DFT results

Crystal; Symmetry; System; Method; Result
Au2CuSn3; No. 164; -; DFT (r2SCAN); density of states within about 0.4 eV of the Fermi level 0.314 states/eV per atom
ZrTiSi4; Amm2; Hf substituting for Ti, 1 in 5; DFT (r2SCAN); density of states within about 0.4 eV of the Fermi level 0.248 states/eV per atom
CuAu-type BiNa(110) surface; -; thickness t = 12.0 Å; DFT-PBEsol; density of states within about 0.2 eV of the Fermi level 0.549 states/eV per atom
half-Heusler PtSnTi; No. 216; neutral antisite Pt on the Sn sublattice, supercell size: 24 atoms, reference: pure elements; MACE-MPA-0+D3(BJ) (machine-learned potential); formation energy 1.8 eV